First-principles data

Within TASK, an As vacancy near the interface of Al2O3 on cation-terminated In0.5Ga0.5As(001) (4.9 Å into the In0.5Ga0.5As from interface 1, the upper cation-terminated (001) face of In0.5Ga0.5As against Al2O3, at a site bonded to 2 Ga + 2 In) (remark: one site in one model; one charge is only metastable; the defect moves or rebonds away from this site; the same calculation in HSE06 missed its lab check) is found to have a -1/-3 trap level above the In0.5Ga0.5As valence band edge of 1.00 eV.